Computed values

[r2SCAN+rVV10] (0001) surface of β-Si3N4 with 6.0 F/nm² and 6.0 NH/nm², surface Si atom (bonded to 3 N, and to N of the adsorbate; 1.2 Å below the adsorbate-free surface's top heavy atom) beside reacted Zr(NMe2)4 (split into C6H18FN3Zr (with F from the slab, with no bond to the surface) and C2H6N (on Si)), adsorption density 0.67 nm⁻² (remark: other products may be lower): shortest bond length Si-N = 1.70 Å, longest bond length Si-N = 1.76 Å, bond length Si-N (to the adsorbate) = 1.71 Å